Simulation summary

GeBiInTe4, two-dimensional crystal, biaxial strain ε∥ = -0.5% / DFT-LDA / computed direct gap Eg,dir 0.650 eV
orthorhombic Cu6AlPb in No. 25 / PW91 / DOS within ~0.2 eV of EF 0.296 states/eV per atom
monoclinic MgZn7O8 in No. 6, biaxial ε∥ = -0.8%, (010) plane / GGA-PBE / computed band gap Eg 1.0 eV
HfTiO4 in P-421m / r²SCAN / computed direct gap Eg,dir 2.775 eV